Simulation summary

PET-OMAD-S (machine-learned potential) predicts that Ta3Mo [Imma] has a formation energy of -0.07 eV per atom.

PET-OMat-S (machine-learned potential) gives Sc5Pt4Zn [P4/mmm] a bulk modulus of 118 GPa.

r²SCAN+D3(BJ)-ATM predicts that Ge substituting for C in Nb2C [Pnma] (1 in 8) has a substitution energy of 3.84 eV.

r2SCAN predicts that the neutral oxygen vacancy (V_O) (site 9 of 9) in YZr4O9 [P1] (28-atom supercell) has a mean outward shift of the defect site's first shell of neighbours of -0.146 Å and a largest shift of a host atom of 0.411 Å.

PBEsol gives a (10-10) slab of Hf6PdGa2 [P-62m] (thickness t = 6.7 Å) a density of states within about 0.2 eV of the Fermi level of 1.218 states/eV per atom.

r2SCAN gives In2MnTeO8 [Cmmm] (remark: doubtful) a calculated widest gap near the Fermi level of 1.022 eV and a calculated gap between filled and empty levels of 1.022 eV.

mBEEF gives a neutral Cu interstitial in BaMo2F8 [Immm] (33-atom cell) (remark: not the ground state) a net spin moment of the cell of 19 μB and a largest spin moment on one atom of 3.238 μB.

HSE06 gives a (100) slab of Au8Ga3Sn2 [C2/m] (thickness t = 13.4 Å) (remark: doubtful) a density of states within about 0.2 eV of the Fermi level of 0.322 states/eV per atom.

optB88-vdW predicts that a (110) slab of nickel molybdate [Cmcm] (thickness t = 9.4 Å) (remark: doubtful: it includes the strain energy of another functional's geometry) has a surface energy of 2.26 J/m².

r2SCAN predicts that a neutral Ti-on-Hf antisite in HfTiInAl [P4mm] (32-atom cell) has a density of states within about 0.4 eV of the Fermi level of 0.710 states/eV per atom.

PBEsol gives Cr substituting for Ni in a sheet of Sn2NiF6 (1 in 4) a net spin moment of the cell of 8 μB and a largest spin moment on one atom of 2.493 μB.

BEEF-vdW predicts that TiRe3Pd10Cu2 [Pmmm] has a density of states within about 0.4 eV of the Fermi level of 1.027 states/eV per atom, a spin polarisation near the Fermi level of 2.44 % and a largest spin moment on one atom of 2.278 μB.

PBEsol gives Zn substituting for Pt in La2ScPt2 [P4/mbm] (1 in 12) a substitution energy of 1.91 eV.

PET-OMat-S (machine-learned potential) gives RuCo2Al [Fm-3m] a shear modulus (Hill average) of 57.25 GPa, a Young's modulus (Hill average) of 155.8 GPa, an elastic constant C11 of 205.2 GPa, an elastic constant C12 of 177.2 GPa, an elastic constant C44 of 131.2 GPa and a Poisson's ratio (Hill average) of 0.361.

HSEsol predicts that a (100) slab of ordered Zr0.2Ti0.8 [I4/m] (thickness t = 13.1 Å) has a calculated band gap of 0.00 eV.

rVV10 predicts that a sheet of UB2O6 [C2] (3 layers) has an ionization energy of 8.17 eV.